DFT results

crystal; symmetry; theory; mean distance from the Cl site to its first shell of neighbours [Å]
CaPdCl5; C2/c, #15; r²SCAN; 2.462
CsCl2; C2/m; r²SCAN; 2.462
CaZn2PCl3; Pm; r²SCAN; 2.525